First-principles data

Task: estimate the B3LYP-D4/C-PCM result for the first intermediate in the aqueous cleavage of the Si-N bond of Si(NH2)3-N(CH3)SiH3 (a cluster model of SiCN) by water (helped by H3PO4) (3 further explicit waters, etchant at 1 mol/L, associative path; at this point: adduct).
Answer: Si-N bond distance (bond to the leaving group) 1.766 angstrom, interatomic distance between Si and O in the new bond 1.803 angstrom and bond angle between the newly attached and departing groups 93 degrees

Task: estimate the B3LYP-D4/C-PCM result for the sixth intermediate in the aqueous cleavage of the Si-N bond of Si(NH2)2(OH)-NHSiH3 (a cluster model of silicon nitride) by water (helped by H3PO4) (3 further explicit waters, etchant at 1 mol/L, associative path; at this point: adduct).
Answer: Si-N bond distance (bond to the leaving group) 1.932 angstrom

Task: estimate the B3LYP-D4/C-PCM result for the second transition state in the aqueous cleavage of the Si-N bond of Si(SiH3)(NH2)2-NHSiH3 (a cluster model of silicon-rich nitride) by water (helped by H3PO4) (3 further explicit waters, etchant at 1 mol/L, associative path; at this point: 2 H transfers).
Answer: Si-N bond distance (bond to the leaving group) 1.723 angstrom and imaginary frequency (absolute value) 915 cm^-1

Q: What does B3LYP-D4/C-PCM give for the second transition state in the aqueous cleavage of the Si-N bond of SiF3-NHSiH3 (a cluster model of silicon nitride) by NH2O⁻ (3 further explicit waters, etchant at 1 mol/L, associative path; at this point: Si-O forms and Si-N breaks)?
A: The Si-N bond distance (bond to the leaving group) is 1.732 angstrom, the imaginary frequency (absolute value) is 219 cm^-1, the forming Si–O bond distance is 2.184 angstrom and the attack angle relative to the bond to the leaving group is 154 degrees.